{"compound": "MnFePd3Co3", "space_group": "P2/m", "method": "GGA-PBEsol", "total magnetic moment per atom [μ_B/atom]": 1.54}
{"compound": "ZrAu₂", "space_group": "I4/mmm, no. 139", "method": "GGA-PBEsol", "ρ0λ within the basal plane [10⁻¹⁶ Ω m²]": 26.82, "(ρλ)_c [10⁻¹⁶ Ω m²]": 42.84}
{"compound": "Co₃NiSiGe", "space_group": "Pm, no. 6", "system": "+3% biaxial strain in the (010) plane", "method": "GGA-PBE", "unit-cell edge length a [Å]": 5.148, "lattice parameter b [Å]": 3.653, "cell length c [Å]": 7.397, "ρ_calc [g/cm3]": 8.026, "mean nearest-neighbor separation [Å]": 2.350, "minimum first-shell distance around Si [Å]": 2.302}
{"compound": "ErTiFe₁₁C", "space_group": "Imm2, no. 44", "method": "GGA-PBE", "unit-cell edge length a [Å]": 4.798, "lattice parameter b [Å]": 8.530, "cell length c [Å]": 8.473}
{"compound": "Hf2W2N5", "space_group": "C2/m", "method": "SCAN", "average DOS within approximately ±0.2 eV of the Fermi level [states/eV per atom]": 0.195}
{"compound": "GeSi₇C₇Sn", "space_group": "P3m1, no. 156", "system": "+1% uniaxial strain along [0001]", "method": "GGA-PBEsol", "⟨ε⊥⟩ [%]": -0.136}
{"compound": "FeNiB₂", "space_group": "I4̄m2, no. 119", "system": "-2.4% biaxial strain in the (001) plane", "method": "PET-OMat-S (machine-learned potential)", "E(ε) − E(0) [meV per atom]": 11.98, "average in-plane normal stress (+ tensile, − compressive) [GPa]": -10.43}
{"compound": "VWN₂", "space_group": "Imm2, no. 44", "system": "-3% uniaxial strain along [100]", "method": "GGA-PBEsol", "average DOS within approximately ±0.2 eV of the Fermi level [states/eV per atom]": 0.474, "average band velocity magnitude at EF [10⁵ m/s]": 4.393, "E(ε) − E(0) [meV per atom]": 17.99, "σ (uniaxial, tension positive) [GPa]": -21.27}
{"compound": "InGaAlAs₃", "space_group": "P3m1, no. 156", "method": "GGA-PBEsol", "Debye temperature from elastic wave velocities [K]": 304.0}
{"compound": "LaMnO3", "space_group": "Pm-3m", "method": "WC", "average DOS within approximately ±0.2 eV of the Fermi level [states/eV per atom]": 0.233, "spin polarization P close to the Fermi level [%]": -26.86, "maximum atom-resolved spin moment [Bohr magnetons]": 2.827, "experiment": "LaMnO3 (perovskite, Pnma): ordered moment 3.9 μB (for Mn)"}
{"compound": "hexagonal cadmium telluride", "system": "+1% biaxial strain in the (0001) plane, other dimensions held", "method": "Stillinger-Weber (force field)", "minimum optical phonon frequency ω_min at the Γ point (imaginary modes negative) [cm^-1]": 53.17}
{"compound": "Mg₅ZnO₆", "space_group": "P31m, no. 157", "system": "+2% biaxial strain in the (10-10) plane", "method": "GGA-PBEsol", "E(ε) − E(0) [meV per atom]": 4.857, "average in-plane normal stress (+ tensile, − compressive) [GPa]": 3.525}